Computed values

Q: What does r²SCAN give for CoAl [Pm-3m] (in uniaxial strain normal to (100), lateral lattice held) (remark: run without spin, though a magnetic state lies lower at the highest stress)?
A: The spacing of the Co-Co neighbours stretched most by the load at 0% strain in tension is 2.820 Å, the spacing of the Co-Co neighbours stretched most by the load at 1.2% strain in tension is 2.854 Å, the spacing of the Co-Co neighbours stretched most by the load at 3% strain in tension is 2.904 Å, the spacing of the Co-Co neighbours stretched most by the load at 6% strain in tension is 2.989 Å, the spacing of the Co-Co neighbours stretched most by the load at 9% strain in tension is 3.074 Å and the spacing of the Co-Co neighbours stretched most by the load at 12% strain in tension is 3.158 Å.